| compound | space group | method | remark | energy of mixing ΔE<sub>mix</sub> (reference states: Pd<sub>3</sub>Cu<sub>5</sub> and Pd<sub>3</sub>Au<sub>5</sub>, both in space group Cmmm) [meV/atom] |
|---|---|---|---|---|
| Pd3Cu3Au2 | Cmmm | PBEsol | doubtful: the cell and its end members may not have kept one structure | -16.84 |